[r²SCAN+rVV10] GaSe2 (Pm): P_s = 12.4 μC cm⁻², upper limit of the energy barrier to polarisation reversal = 38.9 meV/atom, upper bound on the polar well depth = -6.4 meV/atom, ideal polarisation reversal field (upper limit) = 67.0 MV/cm, total-energy difference E(nonpolar reference) − E(polar) = -6.4 meV/atom
[r²SCAN] AlCr2VS6 (R3): P_s = 75.5 μC cm⁻², upper limit of the energy barrier to polarisation reversal = 258 meV/atom, upper bound on the polar well depth = 258 meV/atom, ideal polarisation reversal field (upper limit) = 57.6 MV/cm, total-energy difference E(nonpolar reference) − E(polar) = 258 meV/atom